Calculated properties

With r2SCAN, we obtain for the (10-10) surface of LaPt4Zn2Al (R-3m) (6.2 Å film) an average nearest-neighbour interatomic distance of 2.561 Å, a film thickness measured between the outermost atomic centers of 6.075 Å and a shortest interatomic contact of 2.387 Å. With HSE03, we obtain for the (11-20) face of rhombohedral sodium azide (film thickness 10.9 Å) a computed E_gap of 4.96 eV. With HSE06, we obtain for neutral Rh on the As site in Ni2Rh2AsP (P4mm, tetragonal) (supercell of 24 atoms) (remark: doubtful: the average over energy may be far from the value at the Fermi level itself, and can even change the other way) a DOS within ~0.4 eV of EF of 0.207 states/eV per atom. With N12-SX, we obtain for a (100) film of AgCu7 (about 7 Å thick, with Rh for the outermost Ag) a DOS within ~0.2 eV of EF of 0.171 states/eV per atom. Calculations on Pd4Pt4WMo2Cr (Pmm2, orthorhombic) with WC (remark: doubtful: it includes the strain energy of another functional's geometry) yield a ΔE_mix vs. Pmm2 MoWPt2Pd2 and Pmm2 CrMoPt2Pd2 of -6.803 meV per atom. With HSE06, we obtain for ZrBaAs2O8 (P-3, trigonal) a computed widest gap in the density of states around EF of 6.080 eV and a computed energy separation between the highest filled and lowest empty states of 6.080 eV. With HISS, we obtain for SnPt2LaP (P4/nmm, tetragonal) a computed E_gap of 0.00 eV. Calculations on InZnKCl6 (C2, monoclinic) with HSE06 yield a computed E_gap of 5.17 eV. With HSE06, we obtain for a Pt-on-Ir substitution in Ni2Ir (I4/mmm, tetragonal) (5.88% Pt-doped) a DOS within ~0.4 eV of EF of 0.902 states/eV per atom. Calculations on an In-on-Si substitution in thortveitite (scandium disilicate) (C2/m, monoclinic) (sublattice concentration 1/8) with LDA (remark: doubtful: it includes the strain energy of another functional's geometry) yield a substitution energy of 7.20 eV. With SG4, we obtain for a neutral Ti-on-Mo antisite (site 1 of 5) in Ti2VMo5N4 (Pmm2) (24-atom cell) a DOS within ~0.4 eV of EF of 0.556 states/eV per atom. With PBEsol, we obtain for the (11-20) face of Cu3Ni2Ru2 (R3m, rhombohedral) (film thickness 6.4 Å) a work function Φ of 4.64 eV.